Calculated properties

orthorhombic BiCoTe [Pmn2₁] was studied in DFT (LDA), where its density of electronic states g(E) within roughly 0.2 eV on either side of the Fermi level equals 0.451 states/eV per atom. Within OFR2, cubic Al₄SrY [F4̄3m] (biaxial ε_∥ = +0.5%, (110) plane) is found to have a density of electronic states g(E) within roughly 0.2 eV on either side of the Fermi level of 0.570 states/eV per atom, an elastic strain energy of 0.355 meV/atom and a half-trace of the in-plane stress tensor (compression negative) of 0.721 GPa. Within DFT-PBEsol, monoclinic BIn₂NP₂ [Cm] is found to have a density of electronic states g(E) within roughly 0.2 eV on either side of the Fermi level of 0.064 states/eV per atom, a G_Hill of 52.02 GPa, a Young's modulus E in the Hill approximation of 134.0 GPa, a polycrystalline Poisson's ratio ν (Hill average) of 0.288, a speed of sound (longitudinal, polycrystalline) of 5.783 km s⁻¹ and a polycrystalline shear wave velocity of 3.158 km s⁻¹. Within DFT-HSE06, cubic Ga₂Zn [Fm3̄m] (remark: doubtful) is found to have a density of electronic states g(E) within roughly 0.2 eV on either side of the Fermi level of 0.299 states/eV per atom and a ⟨v_F⟩ of 14.99 10⁵ m/s. Within DFT-PBEsol, TaWRu4Pt2 [C2/m] is found to have a density of electronic states g(E) within roughly 0.2 eV on either side of the Fermi level of 0.716 states/eV per atom, a G_Hill of 184.3 GPa, a Young's modulus E in the Hill approximation of 464.5 GPa, a polycrystalline Poisson's ratio ν (Hill average) of 0.260, a speed of sound (longitudinal, polycrystalline) of 5.830 km s⁻¹ and a polycrystalline shear wave velocity of 3.318 km s⁻¹. tetragonal Ca₂La₄Mn₂NO [I4/mmm] was studied in DFT-r2SCAN, where its density of electronic states g(E) within roughly 0.2 eV on either side of the Fermi level equals 0.823 states/eV per atom, its spin polarisation of the electronic states near the Fermi level equals -11.17 % and its maximum atom-resolved spin moment equals 4.742 μ_B. Within MS-PBEl, trigonal Ga₂LaMgNi₂ [P3̄m1] is found to have a density of electronic states g(E) within roughly 0.2 eV on either side of the Fermi level of 0.597 states/eV per atom. Within r²SCAN+rVV10, trigonal BaBiO₆Pd [P312] is found to have a density of electronic states g(E) within roughly 0.2 eV on either side of the Fermi level of 0.959 states/eV per atom. Ti5Pd [P4/mmm] was studied in vdW-DF-cx, where its density of electronic states g(E) within roughly 0.2 eV on either side of the Fermi level equals 1.258 states/eV per atom. Within DFT-r2SCAN, TiNbMoSi [P4mm] is found to have a density of electronic states g(E) within roughly 0.2 eV on either side of the Fermi level of 0.748 states/eV per atom, a ⟨v_F⟩ of 3.335 10⁵ m/s, a directionally averaged bare plasma frequency of 4.295 eV, an ω_p (basal plane) of 4.497 eV, a Drude plasma energy ħω_p along the c axis of 3.859 eV and a direction-averaged resistivity scaling figure of merit (ρ_0λ) of 10.70 10⁻¹⁶ Ω m². Ir3In [I4/mmm] was studied in rev-vdW-DF2, where its density of electronic states g(E) within roughly 0.2 eV on either side of the Fermi level equals 0.630 states/eV per atom and its ⟨v_F⟩ equals 2.616 10⁵ m/s. rhombohedral NbS₂ [R3̄m] (at a pressure of 1.5 GPa) was studied in GFN1-xTB (tight binding), where its density of electronic states g(E) within roughly 0.2 eV on either side of the Fermi level equals 1.047 states/eV per atom and its ⟨v_F⟩ equals 2.091 10⁵ m/s. Within DFT-PBEsol, orthorhombic Hf₃Se [Cmcm] (at the lattice parameters of Ti₃Se) is found to have a density of electronic states g(E) within roughly 0.2 eV on either side of the Fermi level of 0.427 states/eV per atom. Within DFT-r2SCAN, GaAlNAs [R3m] (on the lattice of GaAlNP) is found to have a density of electronic states g(E) within roughly 0.2 eV on either side of the Fermi level of 0.095 states/eV per atom. rhombohedral In₅PSb₄ [R3m] was studied in DFT (LDA), where its density of electronic states g(E) within roughly 0.2 eV on either side of the Fermi level equals 0.046 states/eV per atom. cubic AlIrMo₆ [Pm3̄] was studied in DFT-r2SCAN (remark: doubtful), where its density of electronic states g(E) within roughly 0.2 eV on either side of the Fermi level equals 1.019 states/eV per atom. Within DFT-r2SCAN, tetragonal HfP₂Ti₃ [I4mm] is found to have a density of electronic states g(E) within roughly 0.2 eV on either side of the Fermi level of 0.502 states/eV per atom. Within DFT-PBEsol, monoclinic Si₄TaTi₂Zr [Pm] is found to have a density of electronic states g(E) within roughly 0.2 eV on either side of the Fermi level of 0.452 states/eV per atom, a G_Hill of 102.8 GPa, a Young's modulus E in the Hill approximation of 256.1 GPa, a polycrystalline Poisson's ratio ν (Hill average) of 0.245, a speed of sound (longitudinal, polycrystalline) of 6.846 km s⁻¹ and a polycrystalline shear wave velocity of 3.978 km s⁻¹. Within DFT-HSE06, orthorhombic Ir₅Si [Cmmm] (at the lattice parameters of Co₅Si) is found to have a density of electronic states g(E) within roughly 0.2 eV on either side of the Fermi level of 0.419 states/eV per atom. Within r²SCAN+D3(BJ), ZrTi3N2 [Amm2] is found to have a density of electronic states g(E) within roughly 0.2 eV on either side of the Fermi level of 0.458 states/eV per atom. hexagonal C₂Lu₄SSe [P6̄m2] was studied in DFT-PBEsol, where its density of electronic states g(E) within roughly 0.2 eV on either side of the Fermi level equals 0.087 states/eV per atom, its G_Hill equals 87.04 GPa, its Young's modulus E in the Hill approximation equals 208.6 GPa, its elastic constant C11 equals 225.5 GPa, its elastic constant C12 equals 58.79 GPa and its elastic constant C13 equals 56.13 GPa. Within r²SCAN-L, hexagonal NZr [P6̄2m] (biaxial ε_∥ = -1.2%, (0001) plane) is found to have a density of electronic states g(E) within roughly 0.2 eV on either side of the Fermi level of 0.665 states/eV per atom, an elastic strain energy of 5.427 meV/atom and a half-trace of the in-plane stress tensor (compression negative) of -5.316 GPa. tetragonal Ir₂ZnZr [P4/mmm] (biaxial ε_∥ = -1.5%, (110) plane) was studied in DFT-HSE06, where its density of electronic states g(E) within roughly 0.2 eV on either side of the Fermi level equals 0.133 states/eV per atom, its elastic strain energy equals 9.076 meV/atom and its half-trace of the in-plane stress tensor (compression negative) equals -6.458 GPa. Au2Cu3 [I4/mmm] was studied in DFT-r2SCAN, where its density of electronic states g(E) within roughly 0.2 eV on either side of the Fermi level equals 0.279 states/eV per atom.